First-principles data

## SiHN(CH3)2 adsorbed on Si-terminated PtSi(011) (axes b < a < c)
rev-vdW-DF2 results
remark: this method missed its lab check
E_f (vs. CH4(g), NH3(g), SiH4(g), H2(g)): 0.11 eV

## interstitial F in a-InGaZnO4 cooled at a rate of 3 K ps⁻¹, site where it relaxes to a fluoride ion in the -1 charge state, F coordinated to two In (2.17, 2.23 Å) and one Zn (2.47 Å), Fermi level at the CBM, referenced to ½F2
HSE06 (relaxed in HSE06) results
remark: a learned potential made the glass; not checked against measurements; one site in one model
energy required to form the defect in charge state -1: -2.95 eV

## CCHCHCHC on Al/Co-terminated CoAl(110)
rev-vdW-DF2 results
remark: this method missed its lab check
E_form using CH4 gas and H2 gas as references: 4.70 eV

## F on O's site in amorphous In-Zn oxide (In:Zn = 1:2), at an O site originally bonded to Zn at 1.86 Å, Zn at 1.90 Å, Zn at 1.90 Å, Fermi level at the conduction band minimum, against ½F2 and ½O2
DD-PBE0 results
remark: a learned potential made the glass; not checked against measurements; one site in one model
energy required to form the defect in charge state +1: -1.07 eV
energy required to form the defect in charge state -1: 0.73 eV

## surface-bound BN on aluminum-terminated Al3Ta(110)
r2SCAN+rVV10//rev-vdW-DF2 results
remark: the same calculation in rev-vdW-DF2 missed its lab check
formation energy referenced to gas-phase BH3, NH3 and H2: -0.82 eV

## missing O atom near the interface of amorphous HfO2 with amorphous InGa3Zn2O8, with the Fermi level at the a-InGa3Zn2O8 VBM and O2 molecules as reference state, 3.4 Å into a-HfO2 from interface 1, 4 hafnium neighbors
HSE06 results
remark: one site in one model; not converged with the cell's size; a lower structure may be missing; not checked against measurements
formation energy of the +2 charge state: -3.84 eV

## Mo(NH2)Br2 adsorbed on Mo/N-terminated β-Mo2N(001)
r2SCAN+rVV10//rev-vdW-DF2 results
remark: the same calculation in rev-vdW-DF2 missed its lab check; some starts fell apart, so it may be short-lived
formation energy ΔE_f with respect to solid molybdenum and gaseous HBr, NH3 and H2: -4.36 eV

## single Cl-for-O substitution in an amorphous oxide with cation composition In:Ga:Zn = 3:2:1, O site with d(O–Ga) = 1.88 Å, d(O–Zn) = 1.98 Å and d(O–In) = 2.36, 2.58 Å in the defect-free cell, ε_F at CBM, μ = ½E(Cl2) and ½E(O2)
HSE06 results
remark: a learned potential made the glass; not checked against measurements; one site in one model
energy required to form the defect in charge state +1: 1.24 eV